[SevenNet-l3i5 (machine-learned potential)] LaNi2Ga (P63/mmc) (remark: without LO-TO splitting): top zone-centre optical mode = 228 cm⁻¹
[SevenNet-0 (machine-learned potential)] Ba5Bi2O2 (P4/mmm) (remark: without LO-TO splitting): top zone-centre optical mode = 292 cm⁻¹
[PET-OMAD-S (machine-learned potential)] GeSn4Te5 (I4/mmm) (remark: without LO-TO splitting): top zone-centre optical mode = 118 cm⁻¹
[PET-OMat-S (machine-learned potential)] Bi2Nb3P2Zr (P3m1) (remark: without LO-TO splitting): top zone-centre optical mode = 402 cm⁻¹
[DFT (PBEsol)] Al3Cr4Nb (P4/mmm) (remark: without LO-TO splitting): top zone-centre optical mode = 330 cm⁻¹
[DFT (PBEsol)] Cl3CsGa (Fm-3m) (remark: without LO-TO splitting): top zone-centre optical mode = 255 cm⁻¹
[PET-OMAD-S (machine-learned potential)] In3AlP3Sb (Pm) (remark: without LO-TO splitting): top zone-centre optical mode = 379 cm⁻¹
[DFT (PBEsol)] Au4Zr (I4/m) (remark: without LO-TO splitting): top zone-centre optical mode = 177 cm⁻¹
[DFT (PBEsol)] I5In4Tl (R-3m) (remark: without LO-TO splitting): top zone-centre optical mode = 98 cm⁻¹
[PET-MAD-S 1.6 (machine-learned potential)] AlSe4W (C2/m) (remark: without LO-TO splitting): top zone-centre optical mode = 357 cm⁻¹
[GFN1-xTB (tight binding)] AlGa3NP3 (Amm2) (remark: without LO-TO splitting): top zone-centre optical mode = 364 cm⁻¹
[MACE-MPA-0 (machine-learned potential)] CrRh2 (I4/mmm) (remark: without LO-TO splitting): top zone-centre optical mode = 243 cm⁻¹
[SevenNet-l3i5+D3(BJ) (machine-learned potential)] O4STe (C2/c) (remark: without LO-TO splitting): top zone-centre optical mode = 1205 cm⁻¹
[MACE-MPA-0 (machine-learned potential)] Ag4CoCu3 (P3m1) (remark: without LO-TO splitting): top zone-centre optical mode = 207 cm⁻¹
[PET-OMat-S (machine-learned potential)] CaCu2LaSi4 (Amm2) (remark: without LO-TO splitting): top zone-centre optical mode = 395 cm⁻¹
[PET-OMat-S (machine-learned potential)] CoCuTa2 (I4/mmm) (remark: without LO-TO splitting): top zone-centre optical mode = 231 cm⁻¹